Computed values

| Compound | Space group | System | Theory | Computed Eg (direct) [eV] | experiment |
|---|---|---|---|---|---|
| cubic SrZrO3 | Pm-3m | - | PBE | 3.637 | - |
| Rb₂SrPbBr₆ | P2₁/c | -1.2% [100] uniaxial strain | PBE0@PBE | 4.042 | - |
| cubic CsPbI₃ | - | - | PBE0@PBE | 2.461 | - |
| Li₆NbAsO₈ | P2 | - | PBEsol | 3.382 | - |
| rhombohedral BiAlO3 | R3c | -1% biaxial strain in the (0001) plane | PBE | 2.921 | - |
| ordered MgS₀.₈Se₀.₂ | R3m | - | r2SCAN0 | 4.859 | - |
| rock-salt BaSe | Fm-3m | - | HSE06@PBE | 2.940 | smallest direct gap 3.66 eV (NaCl structure, 2 K, at X) |
| InGaSTe | Pmn2₁ | - | rSCAN | 1.357 | - |
| InGa2P3 | P3m1 | - | HSE06@PBE | 1.785 | - |
| BaSrHf₂O₆ | Fm-3m | biaxial ε∥ = -1.5%, (001) plane | HSE06@PBE | 5.433 | - |
| Cs₃BrI₂ | I4/mmm | biaxial ε∥ = -2.25%, (001) plane | GW (G0W0 from PBE) | 6.166 | - |
| Sc₂InGaS₆ | P-6m2 | - | PBEsol | 0.165 | - |
| PtSe2 | - | sheet, +1.2% biaxial strain in its plane | HSE06 | 1.951 | - |
| ordered Sn₀.₅Ge₂.₅N₄ | R-3m | +2% [1-100] uniaxial strain | HSE06@PBE | 2.010 | - |
| Pb₂ZrSnSe₆ | Cm | [100]–[010] shear strain: +1.5% | PBEsol | 0.805 | - |
| Sr2TiSnO6 | P4/mmm | - | WC | 2.327 | - |